DFT results

When Pd3Pb2S2 (No. 53) is calculated with PBE, the magnetic moment is 0.0 μB per atom.
We ran r2SCAN on bismuth sulfoiodide (No. 62) and found that its magnetic moment is 0.0 μB per atom.
When Li5SbSe4 (No. 71) is calculated with r2SCANh, the magnetic moment is 0.0 μB per atom.
When Fe6ZnGa (P4/mmm) is calculated with r2SCAN, the magnetic moment is 1.9 μB per atom.
When CaTa2O6 (Pnma) is calculated with r2SCAN, the magnetic moment is 0.0 μB per atom.
We ran r2SCAN on LuPdPb (No. 216) and found that its magnetic moment is 0.0 μB per atom.
When PdSCl (No. 12) is calculated with r2SCAN+rVV10, the magnetic moment is 0.0 μB per atom.
When As2Te3 (C2) is calculated with rev-vdW-DF2, the magnetic moment is 0.0 μB per atom.
We ran r2SCAN on CsCl-type CaHg and found that its magnetic moment is 0.0 μB per atom.
We ran r2SCAN on ScNb3B8 (No. 191) and found that its magnetic moment is 0.0 μB per atom.
When GdTa2B6 (No. 191) is calculated with PBE, the magnetic moment is 0.0 μB per atom.
When Tl2BiInO4 (C2/c) is calculated with r2SCAN, the magnetic moment is 0.0 μB per atom.
We ran LAK on KZnP (No. 187) and found that its magnetic moment is 0.0 μB per atom.
When AuI2 (No. 15) is calculated with r2SCAN, the magnetic moment is 0.0 μB per atom.
When Rb2Mn(SO4)F3 (No. 14) is calculated with r2SCAN+U+rVV10, the magnetic moment is 0.0 μB per atom.
We ran r2SCAN on Lu2MnPt2 (No. 127) and found that its magnetic moment is 0.0 μB per atom.
When SrCaMnTiO6 (Pma2) is calculated with r2SCAN+U, the magnetic moment is 0.0 μB per atom.
When SrP2N4 (No. 182) is calculated with PBE, the magnetic moment is 0.0 μB per atom.
When bismuth scandate (No. 148) is calculated with r2SCAN, the magnetic moment is 0.0 μB per atom.
We ran r2SCAN on MnTiN2 (No. 33) and found that its magnetic moment is 0.0 μB per atom.
When SrPd2Tl (No. 194) is calculated with PBE, the magnetic moment is 0.0 μB per atom.
We ran PBEsol on ReBe16B6 (No. 227) and found that its magnetic moment is 0.0 μB per atom.
When Li2TiP2 (No. 164) is calculated with r2SCAN, the magnetic moment is 0.0 μB per atom.
We ran r2SCAN+U on CuCrF6 (P2/c) and found that its magnetic moment is 0.0 μB per atom.
When Ni3Zn (No. 194) is calculated with r2SCAN, the magnetic moment is 0.4 μB per atom.
When PbGeTe3 (P-31m) is calculated with r2SCAN+rVV10, the magnetic moment is 0.0 μB per atom.
We ran r2SCAN on KSiBO4 (No. 8) and found that its magnetic moment is 0.0 μB per atom.
We ran r2SCAN on Nb5Co9Ga3Ge2 (P-4) and found that its magnetic moment is 0.5 μB per atom.
When K3TiCl2F4 (P4/mmm) is calculated with r2SCAN+U, the magnetic moment is 0.0 μB per atom.
We ran r2SCAN on Li8GdAg (No. 123) and found that its magnetic moment is 0.0 μB per atom.
When Ba4NI4F (No. 50) is calculated with r2SCAN+rVV10, the magnetic moment is 0.0 μB per atom.
We ran r2SCAN on Cu3HgF8 (No. 12) and found that its magnetic moment is 0.0 μB per atom.